DFT results

Crystal; Symmetry; System; Functional; Remark; Result
ScLa₃O₆; Amm2, orthorhombic; -; HSE06; -; calculated smallest direct gap 5.285 eV
In6Se5S; -; sheet, +1% biaxial strain in its plane; PBE; doubtful; ionization energy 5.91 eV
Co2NF; P-4m2; at 5 GPa; PBEsol; -; "lattice constant a 2.691 Å; lattice constant c 5.372 Å; density 6.438 g/cm³; mean distance to the nearest neighbour 1.829 Å; mean distance from the Co site to its 2 nearest neighbours 1.750 Å"
In6SbAs5; P3m1; -; PBEsol; -; formation energy -0.17 eV/atom